Calculated properties

With r2SCAN on HSE06 geometries, we obtain for substitutional sulfur on the oxygen site adjacent to substitutional magnesium on the hafnium site in monoclinic hafnium oxide (No. 14) (charge -1, spin 1/2, on the O site with 3 Hf at a mean 2.08 Å, about C1 symmetry, nucleus: Hf with 7 O at 2.05 to 2.27 Å and 1 S at 2.88 Å, 2.88 Å from the atom with the most spin) (remark: this charge is never the stable one; the isotropic part lacks core polarization) an isotropic hyperfine coupling constant of ¹⁷⁷Hf of -12.2 MHz and a ¹⁷⁷Hf dipolar HFC A_dip (A∥ = A_iso + 2A_dip) of 0.29 MHz.
With r2SCAN, we obtain for N substituting for C at the 90° Shockley partial in C (carbon) (No. 227) (Burgers vector 1/6⟨112⟩, line along ⟨110⟩, glide plane (111), core structure: glide set, with the double-period reconstruction, one defect per 10.1 Å of line) a distance between N and its closest neighboring atom at the core, charge 0 of 1.46 Å, a q_Löwdin(N) at the dislocation core, defect charge q = 0 of -0.23 e, a m_Hirshfeld(N) at the dislocation core, q = 0 of 0.08 μ_B, a separation between the most favourable binding site and the centre of the dislocation core in charge state 0 of 2.1 Å and an excess Voronoi volume of its most stable site in the clean dislocation core, for charge state 0 of 6.4 %.
With HSE06+D3(BJ)//r2SCAN+rVV10, we obtain for an isolated Re adatom on single-layer MoTe₂ (unreacted adsorbed state) (remark: the same calculation in r2SCAN+rVV10 missed its lab check; an atom lies within the surface) a binding energy relative to the free atom (positive = bound) of 4.98 eV.
Calculations on the reaction O(surface) + Cl2(g) → 2 Cl(surface) + 1/2 O2(g) on clean SrO-terminated tetragonal SrTiO₃(001) surface after substitution of 2.5 O nm⁻² by 2 Cl each (surface unit cell of 1.21 nm²) with RPBE//r2SCAN+rVV10 (remark: not checked against measurements; a rebuilt layer, which a real surface needn't reach) yield an integral reaction energy at this coverage, averaged from zero coverage of -2.31 eV.
With r2SCAN, we obtain for a Ga atom (bonded to 4 O; 3.23 Å from the defect) at an O vacancy holding one H (charge +1; as H on metal; the missing O was bonded to 1 In, 1 Ga and 1 Zn; nearest metals Zn at 2.0 Å, Ga at 2.0 Å, In at 2.9 Å, Ga at 3.1 Å and Ga at 3.2 Å) in amorphous phase of In-Ga-Zn-O with 1:2:1 cation stoichiometry (remark: not checked against measurements; a learned potential made the glass; without the cell's charged background, about 0.2 eV higher per unit of positive charge; with the core hole its sign may differ) a Ga 1s binding energy shift in the initial-state approximation, relative to the Ga mean in the pristine film of 0.07 eV and an initial-state ΔBE(Ga 1s) vs. the same atom without the defect of 0.06 eV.
With r2SCAN, we obtain for a pair of carbon and hydrogen interstitials in Ru (ruthenium) (No. 194) (96-site supercell, C–H distance 2.39 Å, 3 shared host neighbors, C coordinated by 6 Ru and H by 6 Ru) (remark: not checked against measurements) a binding energy Eb (positive values indicate an attractive interaction) of -0.122 eV.
Calculations on a Si dangling bond (backed by two Si and one Ge, a model of the Pb1 centre) near the interface of SiO₂/Si₀.₇₅Ge₀.₂₅(001) interface with the Si₀.₇₅Ge₀.₂₅ strained to Si (1.0 Å into the Si0.75Ge0.25 from interface 1, total charge -1, reaction: Si-H → bare Si + H in a nearby bond) with HISS (remark: one path at one site in one model; the same calculation in HSE06 missed its lab check) yield an energy of the transition state relative to the neutral passivated site alone and an electron at the conduction edge of Si0.75Ge0.25 of 3.13 eV.
With r2SCAN-D4//ωB97X-D3(BJ), we obtain for the gas-phase dissociative ionization e⁻ + SnH(NMe2)2 → SnH(NMe2) + NMe2⁺ (rearranged) + 2 e⁻ (remark: not checked against measurements) a reaction threshold energy from thermochemistry at 0 K of 6.99 eV.
Calculations on an ordered monolayer of the amine C10H6F17N (R-NH2 → RNH2*, R = 1H,1H,2H,2H-perfluorodecyl) on bare rutile GeO2(110) (2.24 molecules per nm², 2 per cell) with rev-vdW-DF2 (remark: this kind of calculation missed its lab check; sensitive to the slab's thickness; such tilts were far too large) yield a mean tilt angle θ of the tails relative to the surface normal of 56 °.
Calculations on a Zn atom (bonded to 4 O; 2.66 Å from the defect) at interstitial H (charge -1; as H on metal; nearest metals In at 1.8 Å, Zn at 2.7 Å, In at 2.8 Å, Zn at 2.9 Å and Zn at 2.9 Å) in amorphous indium zinc oxide with an atomic In:Zn ratio of 1:5 with r2SCAN (remark: not checked against measurements; a learned potential made the glass; usually not the lowest form at this charge; includes a lasting rearrangement of the glass; without the cell's charged background, about 0.2 eV higher per unit of positive charge; with the core hole its sign may differ) yield a Zn 1s binding energy shift in the initial-state approximation, relative to the Zn mean in the pristine film of 0.04 eV and an initial-state ΔBE(Zn 1s) vs. the same atom without the defect of -0.06 eV.
With HSE06 on r2SCAN geometries, we obtain for an H atom (neighbours Zn at 1.66 Å (which has 3 O), In at 2.03 Å (5 O), In at 2.20 Å (5 O); nearest O at 2.76 and 2.79 Å) at an O vacancy holding one H (charge +1; as H on metal; the missing O was bonded to 2 In and 2 Zn; nearest metals Zn at 1.8 Å, In at 2.2 Å, In at 2.2 Å, Zn at 2.9 Å and Zn at 3.5 Å) in amorphous In-Ga-Zn oxide (In:Ga:Zn = 5:1:3) (remark: such values missed their lab check, which had only other elements; a learned potential made the glass) a ²H quadrupolar coupling constant (C_Q) of 0.052 MHz and an asymmetry parameter η of the electric field gradient tensor of 0.66.
Calculations on silver in an interstitial position in sapphire (alumina) (net magnetization 1 μB (q = +2), 0 μB (q = +1)) with HISS + one-dimensional multiphonon theory with HSE06 coupling (remark: the same atoms are lower as another defect; from an extrapolated curve; other routes probably dominate; depends on where the coupling is taken; such values missed their lab check badly, and real capture can be far faster) yield a hole trapping cross-section at 300 K, direct multiphonon mechanism, trap charge +1 before capture of 3.1e-23 cm².
Calculations on the reaction 5 Ni(tmeda)Cl2(g) + 13/2 [Al(N(CH3)2)3]2(g) → Ni5Al3(s) + 10 Al(N(CH3)2)2Cl(g) + 5 tmeda(g) + 19 CH3NCH2(g) + 19/2 H2(g) (tmeda: tetramethylethylenediamine) with ωB97M(2) with measured sublimation enthalpies and rev-vdW-DF2's formation energy of the solid (remark: the same calculation in ωB97M-V missed its lab check) yield a heat of reaction at 298 K (ΔH) of 30.95 eV.
With rev-vdW-DF2, we obtain for SiH₄* on Ni/Si-terminated NiSi(111) with 1.9 EtCp/nm² (1.54 nm² surface supercell) (remark: this method missed its lab check on clean surfaces; an adsorbed state may be short-lived; the clean surface's cell may differ in width) a coverage-induced change in adsorption energy from the clean surface (positive if weaker) of -0.03 eV.
Calculations on the reaction O-H* + Si(OMe)4 → O-Si(OMe)3* + MeOH (first ligand exchange) on α-cristobalite SiO2(101) with 4.9 single silanols per nm² (1.63 nm² cell) with r2SCAN+rVV10 yield a calculated HOMO–LUMO gap of the thin slab before reaction (including surface states) of 6.71 eV, a calculated band gap Eg of the thin slab with surface states at the transition-state geometry of 6.27 eV and a calculated energy gap of the reacted thin slab including surface states once any gaseous product has left of 6.29 eV.
With HSE06, we obtain for interstitial H near the interface of pseudomorphic Ge on Si(001) (depth 7.3 Å in Ge (interface 1), bonded to 2 Ge in charge state +1 and to 1 Ge in charge state -1) (remark: one site in one model; a charge may be bound only by the small cell; this method missed its lab check) an isotropic hyperfine coupling constant A_iso of the 73Ge nucleus with the most spin density, charge state 0 of -33.8 MHz.